Simulation summary

At the WC level, Ca3Ag2AuPSb2 (Pm, #6) (remark: doubtful: it includes the strain energy of another functional's geometry) shows an energy of mixing from Ca3Ag3PSb2 and Ca3Au3PSb2 in the P-6 structure of -1.221 meV/atom.